Computed values

At the DFT-LDA level, polar orthorhombic (Pca21) HfO₂ with Sr on 6.25% of the cation sites and Ta on 12.5% of the cation sites (zero stress, one Hf₂₆Ta₄Sr₂O₆₄ SQS supercell, coherent switching, oxygen moving across the cation planes, Pbcm pathway) (remark: the same calculation in r2SCAN+rVV10 missed its lab check; real films switch at far lower fields) shows an intrinsic coercive field from the path's steepest slope (forward) of 20.1 MV/cm and an intrinsic coercive field from the path's steepest slope (backward) of 16.8 MV/cm. At the r2SCAN+rVV10 level, ferroelectric orthorhombic (Pca2_1) ZrO₂ with 3.12% uncompensated oxygen vacancies (per O site) (biaxially strained (+2%) (111) film, Zr₃₂O₆₂ cell, single-domain reversal with the polar and non-polar spacer layers swapping roles) (remark: this method missed its lab check; real films switch at far lower fields) shows an intrinsic coercive field from the path's steepest slope (forward) of 8.4 MV/cm and an intrinsic coercive field from the path's steepest slope (backward) of 4.4 MV/cm. According to DFT-LDA, polar orthorhombic (Pca21) ZrO₂ with Y on 6.25% of the cation sites and W on 3.12% of the cation sites (zero stress, one Zr₂₉Y₂WO₆₄ SQS supercell, coherent switching, oxygen moving across the cation planes, Pbcm pathway) (remark: the same calculation in r2SCAN+rVV10 missed its lab check; real films switch at far lower fields) has an intrinsic coercive field from the path's steepest slope (forward) of 14.7 MV/cm and an intrinsic coercive field from the path's steepest slope (backward) of 14.7 MV/cm. According to r2SCAN meta-GGA, polar orthorhombic (Pca21) ZrO₂ ((101)-oriented layer strained biaxially by +1%, whole-crystal polarization flip by way of the tetragonal polymorph) (remark: the same calculation in r2SCAN+rVV10 missed its lab check; real films switch at far lower fields) has an intrinsic coercive field from the path's steepest slope (forward) of 9.9 MV/cm and an intrinsic coercive field from the path's steepest slope (backward) of 9.8 MV/cm.